* ordered Ba₀.₅Sr₀.₅HfO₃ (space group P4/mmm), 33% unlike-species pairs, P4/mmm ordering: GGA-PBE relative energy vs. Fm3̄m ordering -3.533 meV/atom
* Cs2AgSbCl6 (space group P4/mmm), P4/mmm order with 67% unlike pairs: PBEsol+D3 (remark: doubtful: it includes the strain energy of another functional's geometry) relative energy vs. Fm3̄m ordering 33.03 meV/atom
* barium lutetium niobium oxide (Ba₂LuNbO₆) (space group P4/mmm), 33% unlike-species pairs, P4/mmm ordering: CHGNet 0.3.0 (machine-learned potential) relative energy vs. Fm3̄m ordering 70.66 meV/atom
* Ca₂TiSiO₆ (space group P4/mmm), 67% unlike-species pairs, P4/mmm ordering: rigid-ion Morse (force field) relative energy vs. Fm3̄m ordering 3.910 meV/atom
* MgSr2TeO6 (space group P4/mmm), P4/mmm order with 67% unlike pairs: optB88-vdW (remark: doubtful: it includes the strain energy of another functional's geometry) relative energy vs. Fm3̄m ordering 127.7 meV/atom
* Li-Ag-Al compound LiAg₂Al (space group P4/mmm), 33% unlike-species pairs, P4/mmm ordering: PBEsol+D3(BJ) (remark: doubtful: it includes the strain energy of another functional's geometry) relative energy vs. Fm3̄m ordering 80.79 meV/atom
* WMoO6 (space group P4/mmm), P4/mmm order with 33% unlike pairs: r2SCAN+rVV10 (remark: doubtful: it includes the strain energy of another functional's geometry) relative energy vs. Fm3̄m ordering -0.957 meV/atom
* Ba2ZrPbO6 (space group P4/mmm), P4/mmm order with 67% unlike pairs: PET-OMAD-S (machine-learned potential) relative energy vs. Fm3̄m ordering 6.863 meV/atom
* Cs2AgBiBr6 (space group P4/mmm), P4/mmm order with 33% unlike pairs: SevenNet-0+D3(BJ) (machine-learned potential) relative energy vs. Fm3̄m ordering 49.93 meV/atom
* manganese palladium antimonide (MnPd₂Sb) (space group P4/mmm), 67% unlike-species pairs, P4/mmm ordering: PET-OMat-S (machine-learned potential) relative energy vs. Fm3̄m ordering 39.28 meV/atom
* Cs₂NaSbCl₆ (space group P4/mmm), 67% unlike-species pairs, P4/mmm ordering: r2SCAN+rVV10 (remark: doubtful: it includes the strain energy of another functional's geometry) relative energy vs. Fm3̄m ordering 33.98 meV/atom
* ordered Ca₃Sn₀.₅Ge₀.₅O (space group P4/mmm), 67% unlike-species pairs, P4/mmm ordering: GGA-PBEsol relative energy vs. Fm3̄m ordering -1.951 meV/atom
* Cs2AgSbBr6 (space group P4/mmm), P4/mmm order with 67% unlike pairs: GGA-PBEsol relative energy vs. Fm3̄m ordering 22.99 meV/atom
* barium tin lead oxide (Ba₂SnPbO₆) (space group P4/mmm), 33% unlike-species pairs, P4/mmm ordering: GGA-PBEsol (remark: doubtful: it includes the strain energy of another functional's geometry) relative energy vs. Fm3̄m ordering 6.383 meV/atom
* cesium silver yttrium bromide (Cs₂AgYBr₆) (space group P4/mmm), 67% unlike-species pairs, P4/mmm ordering: GGA-PBEsol relative energy vs. Fm3̄m ordering 24.69 meV/atom
* Ru-Co-Sn compound Ru₂CoSn (space group P4/mmm): optB88-vdW (remark: doubtful: it includes the strain energy of another functional's geometry) relative energy vs. Fm3̄m ordering 75.30 meV/atom
* ordered Ba₀.₅Ca₀.₅TiO₃ (space group P4/mmm), 33% unlike-species pairs, P4/mmm ordering: PBE0 (remark: doubtful: it includes the strain energy of another functional's geometry) relative energy vs. Fm3̄m ordering -18.77 meV/atom
* ordered SrHf₀.₅Ti₀.₅O₃ (space group P4/mmm), 33% unlike-species pairs, P4/mmm ordering: r2SCANh (remark: doubtful: it includes the strain energy of another functional's geometry) relative energy vs. Fm3̄m ordering 13.81 meV/atom
* ordered Ba₀.₅Sr₀.₅ZrO₃ (space group P4/mmm), 67% unlike-species pairs, P4/mmm ordering: GGA-PBEsol relative energy vs. Fm3̄m ordering -1.569 meV/atom
* Cs₂LiSbCl₆ (space group P4/mmm), 33% unlike-species pairs, P4/mmm ordering: LAK (remark: doubtful: it includes the strain energy of another functional's geometry) relative energy vs. Fm3̄m ordering 75.58 meV/atom
* cesium sodium bismuth iodide (Cs₂NaBiI₆) (space group P4/mmm), 67% unlike-species pairs, P4/mmm ordering: HSE (remark: doubtful: it includes the strain energy of another functional's geometry) relative energy vs. Fm3̄m ordering 57.28 meV/atom
* strontium lead titanium oxide (SrPbTi₂O₆) (space group P4/mmm), 67% unlike-species pairs, P4/mmm ordering: WC (remark: doubtful: it includes the strain energy of another functional's geometry) relative energy vs. Fm3̄m ordering 0.649 meV/atom
* cesium scandium silver chloride (Cs₂ScAgCl₆) (space group P4/mmm), 67% unlike-species pairs, P4/mmm ordering: CHGNet 0.3.0+D3(BJ) (machine-learned potential) relative energy vs. Fm3̄m ordering 18.34 meV/atom
* lithium strontium rhenium oxide (LiSr₂ReO₆) (space group P4/mmm), 67% unlike-species pairs, P4/mmm ordering: PET-OMAD-S (machine-learned potential) relative energy vs. Fm3̄m ordering 207.4 meV/atom